DFT results

When substitutional Ge on the Si site (GeSi) in B20 CoSi is calculated with DFT (PBEsol) (remark: a doubtful electronic state; not checked against measurements), the formation energy change ΔE_form for a -1.5% hydrostatic change in cell volume is 62 meV, the formation energy change ΔE_form for a +1.5% hydrostatic change in cell volume is -60 meV, the ΔEf at -2% biaxial strain in the (001) plane is 104 meV, the ΔEf at +2% biaxial strain in the (001) plane is -93 meV, the ΔE^f (σ ∥ [100], ε = -1%) is 18 meV and the ΔE^f (σ ∥ [100], ε = +1%) is -17 meV.
We ran hybrid DFT (HSE06) on substitutional Li on the In site (LiIn) in zinc-blende InP (minimum-energy configuration at every charge state) and found that its change in defect formation energy at -1.5% volumetric strain under hydrostatic deformation, charge state -2, Fermi level at the VBM is -58 meV, its change in defect formation energy at +1.5% volumetric strain under hydrostatic deformation, charge state -2, Fermi level at the VBM is 47 meV, its formation energy relative to the unstrained crystal at -2% biaxial strain in the (001) plane, most stable orientation, defect charge -2, Fermi energy at the valence band edge is -235 meV, its formation energy relative to the unstrained crystal at +2% biaxial strain in the (001) plane, most stable orientation, defect charge -2, Fermi energy at the valence band edge is -208 meV, its ΔE_form (-1% strain, uniaxial stress ∥ [110], q = -2, EF at VBM, most stable orientation) is -121 meV and its ΔE_form (+1% strain, uniaxial stress ∥ [110], q = -2, EF at VBM, most stable orientation) is -51 meV.
When a H–vacancy defect pair (H_i–V_Hf) in HfSiO4 (space group No. 141) (minimum-energy configuration at every charge state) is calculated with hybrid DFT (HSE06) (remark: not checked against measurements), the change in defect formation energy at -1.5% volumetric strain under hydrostatic deformation, charge state -3, Fermi level at the VBM is 191 meV, the change in defect formation energy at +1.5% volumetric strain under hydrostatic deformation, charge state -3, Fermi level at the VBM is -235 meV, the formation energy at -2% (001) biaxial strain relative to the unstrained crystal, charge state -3, Fermi level at the valence band maximum is 88 meV, the formation energy at +2% (001) biaxial strain relative to the unstrained crystal, charge state -3, Fermi level at the valence band maximum is -356 meV, the ΔE_form (-1% strain, uniaxial stress ∥ [100], q = -3, EF at VBM, most stable orientation) is 28 meV and the ΔE_form (+1% strain, uniaxial stress ∥ [100], q = -3, EF at VBM, most stable orientation) is -80 meV.
When substitutional Ru on the Al site (RuAl) in sapphire (Al2O3) (minimum-energy configuration at every charge state) is calculated with hybrid DFT (HSE06) (remark: the supercell may bias an open shell's anisotropy; not checked against measurements), the ΔE^f (q = 0, hydrostatic, ΔV/V0 = -1.5%) is 155 meV, the ΔE^f (q = 0, hydrostatic, ΔV/V0 = +1.5%) is -148 meV, the ΔE_form (-2% biaxial strain, (001) plane, q = 0) is 312 meV, the ΔE_form (+2% biaxial strain, (001) plane, q = 0) is -318 meV, the formation enthalpy change of the defect in charge state 0 with uniaxial loading along [100] to -1% strain, preferred orientation is 55 meV and the formation enthalpy change of the defect in charge state 0 with uniaxial loading along [100] to +1% strain, preferred orientation is -56 meV.
We ran hybrid DFT (HSE06) on substitutional Cd on the Si site (CdSi) in zinc-blende SiGe (ordered alloy, lowest-energy configuration for each charge state) (remark: not checked against measurements) and found that its change in defect formation energy at -1.5% volumetric strain under hydrostatic deformation, charge state -1, Fermi level at the VBM is 94 meV, its change in defect formation energy at +1.5% volumetric strain under hydrostatic deformation, charge state -1, Fermi level at the VBM is -94 meV, its formation energy relative to the unstrained crystal at -2% biaxial strain in the (001) plane, most stable orientation, defect charge -1, Fermi energy at the valence band edge is -14 meV, its formation energy relative to the unstrained crystal at +2% biaxial strain in the (001) plane, most stable orientation, defect charge -1, Fermi energy at the valence band edge is -412 meV, its ΔE_form (-1% strain, uniaxial stress ∥ [110], q = -1, EF at VBM, most stable orientation) is -78 meV and its ΔE_form (+1% strain, uniaxial stress ∥ [110], q = -1, EF at VBM, most stable orientation) is -107 meV.
When substitutional Al on the Si site (AlSi) in C11b MoSi2 is calculated with DFT (PBEsol) (remark: not checked against measurements), the formation energy change ΔE_form for a -1.5% hydrostatic change in cell volume is 40 meV, the formation energy change ΔE_form for a +1.5% hydrostatic change in cell volume is -39 meV, the ΔEf at -2% biaxial strain in the (001) plane is -19 meV, the ΔEf at +2% biaxial strain in the (001) plane is 25 meV, the ΔE^f (σ ∥ [100], ε = -1%) is -8 meV and the ΔE^f (σ ∥ [100], ε = +1%) is 1 meV.
When Ge on Ga's site next to a vacancy of Ga in wurtzite GaN (space group P63mc) (in its lowest form at each charge) is calculated with hybrid DFT (HSE06) (remark: not checked against measurements), the ΔE^f (q = 0, hydrostatic, ΔV/V0 = -1.5%) is 21 meV, the ΔE^f (q = 0, hydrostatic, ΔV/V0 = +1.5%) is -37 meV, the ΔE_form (-2% biaxial strain, (001) plane, q = 0) is 50 meV, the ΔE_form (+2% biaxial strain, (001) plane, q = 0) is -169 meV, the formation enthalpy change of the defect in charge state 0 with uniaxial loading along [100] to -1% strain, preferred orientation is -10 meV and the formation enthalpy change of the defect in charge state 0 with uniaxial loading along [100] to +1% strain, preferred orientation is -38 meV.
When an O–C defect pair (O_i–C_i) in 4H-SiC (space group No. 186) (minimum-energy configuration at every charge state) is calculated with hybrid DFT (HSE06) (remark: not checked against measurements), the change in defect formation energy at -1.5% volumetric strain under hydrostatic deformation, charge state +2, Fermi level at the VBM is 394 meV, the change in defect formation energy at +1.5% volumetric strain under hydrostatic deformation, charge state +2, Fermi level at the VBM is -380 meV, the formation energy at -2% (001) biaxial strain relative to the unstrained crystal, charge state +2, Fermi level at the valence band maximum is 676 meV, the formation energy at +2% (001) biaxial strain relative to the unstrained crystal, charge state +2, Fermi level at the valence band maximum is -313 meV, the ΔE_form (-1% strain, uniaxial stress ∥ [100], q = +2, EF at VBM, most stable orientation) is 153 meV and the ΔE_form (+1% strain, uniaxial stress ∥ [100], q = +2, EF at VBM, most stable orientation) is -71 meV.
We ran hybrid DFT (HSE06) on a H–Si defect pair (H_i–Si_Hf) in HfO2 (space group No. 29) (minimum-energy configuration at every charge state) (remark: not checked against measurements) and found that its change in defect formation energy at -1.5% volumetric strain under hydrostatic deformation, charge state +1, Fermi level at the VBM is -34 meV, its change in defect formation energy at +1.5% volumetric strain under hydrostatic deformation, charge state +1, Fermi level at the VBM is 4 meV, its formation energy at -2% (001) biaxial strain relative to the unstrained crystal, charge state +1, Fermi level at the valence band maximum is -85 meV, its formation energy at +2% (001) biaxial strain relative to the unstrained crystal, charge state +1, Fermi level at the valence band maximum is -117 meV, its ΔE^f (q = +1, EF = Ev, σ ∥ [100], ε = -1%) is 111 meV and its ΔE^f (q = +1, EF = Ev, σ ∥ [100], ε = +1%) is -137 meV.
When W on Ag's site in Ag (space group Fm-3m) is calculated with DFT (PBEsol) (remark: this method missed its lab check), the formation energy change ΔE_form for a -1.5% hydrostatic change in cell volume is -8 meV, the formation energy change ΔE_form for a +1.5% hydrostatic change in cell volume is 10 meV, the ΔEf at +2% biaxial strain in the (111) plane is 36 meV, the ΔE^f (σ ∥ [100], ε = -1%) is -2 meV and the ΔE^f (σ ∥ [100], ε = +1%) is -1 meV.
When a H–Al defect pair (H_i–Al_Si) in β-Si3N4 (minimum-energy configuration at every charge state) is calculated with hybrid DFT (HSE06) (remark: not checked against measurements), the ΔE^f (q = 0, hydrostatic, ΔV/V0 = -1.5%) is 147 meV, the ΔE^f (q = 0, hydrostatic, ΔV/V0 = +1.5%) is -147 meV, the ΔE_form (-2% biaxial strain, (001) plane, q = 0) is 270 meV, the ΔE_form (+2% biaxial strain, (001) plane, q = 0) is -307 meV, the formation enthalpy change of the defect in charge state 0 with uniaxial loading along [100] to -1% strain, preferred orientation is 18 meV and the formation enthalpy change of the defect in charge state 0 with uniaxial loading along [100] to +1% strain, preferred orientation is -57 meV.
When a Li–C defect pair (Li_i–C_O) in beta-Ga2O3 (minimum-energy configuration at every charge state) is calculated with hybrid DFT (HSE06) (remark: not checked against measurements), the change in defect formation energy at -1.5% volumetric strain under hydrostatic deformation, charge state +1, Fermi level at the VBM is 183 meV, the change in defect formation energy at +1.5% volumetric strain under hydrostatic deformation, charge state +1, Fermi level at the VBM is -176 meV, the formation energy at -2% (001) biaxial strain relative to the unstrained crystal, charge state +1, Fermi level at the valence band maximum is 765 meV, the formation energy at +2% (001) biaxial strain relative to the unstrained crystal, charge state +1, Fermi level at the valence band maximum is -598 meV, the ΔE^f (q = +1, EF = Ev, σ ∥ [100], ε = -1%) is 176 meV and the ΔE^f (q = +1, EF = Ev, σ ∥ [100], ε = +1%) is -169 meV.
We ran DFT (PBEsol) on Pd on Ta's site in Ta (space group Im-3m) (remark: this method missed its lab check) and found that its formation energy change ΔE_form for a -1.5% hydrostatic change in cell volume is -72 meV, its formation energy change ΔE_form for a +1.5% hydrostatic change in cell volume is 69 meV, its ΔEf at -2% biaxial strain in the (110) plane is -99 meV, its ΔEf at +2% biaxial strain in the (110) plane is 80 meV, its ΔE^f (σ ∥ [100], ε = -1%) is -13 meV and its ΔE^f (σ ∥ [100], ε = +1%) is 11 meV.
When substitutional O on the P site (OP) in zinc-blende GaP (space group No. 216) (minimum-energy configuration at every charge state) is calculated with hybrid DFT (HSE06) (remark: not checked against measurements), the ΔE^f (q = 0, hydrostatic, ΔV/V0 = -1.5%) is -108 meV, the ΔE^f (q = 0, hydrostatic, ΔV/V0 = +1.5%) is 100 meV, the formation enthalpy change of the defect in charge state 0 with uniaxial loading along [110] to -1% strain, preferred orientation is -78 meV and the formation enthalpy change of the defect in charge state 0 with uniaxial loading along [110] to +1% strain, preferred orientation is -4 meV.
When a substitutional Co atom (CoTi) in hcp Ti is calculated with DFT (PBEsol) (remark: this method missed its lab check), the formation energy change ΔE_form for a -1.5% hydrostatic change in cell volume is -93 meV, the formation energy change ΔE_form for a +1.5% hydrostatic change in cell volume is 88 meV, the ΔEf at -2% biaxial strain in the (001) plane is -132 meV, the ΔE^f (σ ∥ [100], ε = -1%) is -21 meV and the ΔE^f (σ ∥ [100], ε = +1%) is 7 meV.
We ran hybrid DFT (HSE06) on substitutional Na on the Zn site (NaZn) in wurtzite ZnO (minimum-energy configuration at every charge state) (remark: not checked against measurements) and found that its change in defect formation energy at -1.5% volumetric strain under hydrostatic deformation, charge state -1, Fermi level at the VBM is 64 meV, its change in defect formation energy at +1.5% volumetric strain under hydrostatic deformation, charge state -1, Fermi level at the VBM is -67 meV, its formation energy at -2% (001) biaxial strain relative to the unstrained crystal, charge state -1, Fermi level at the valence band maximum is 75 meV, its formation energy at +2% (001) biaxial strain relative to the unstrained crystal, charge state -1, Fermi level at the valence band maximum is -107 meV, its ΔE^f (q = -1, EF = Ev, σ ∥ [100], ε = -1%) is -6 meV and its ΔE^f (q = -1, EF = Ev, σ ∥ [100], ε = +1%) is -30 meV.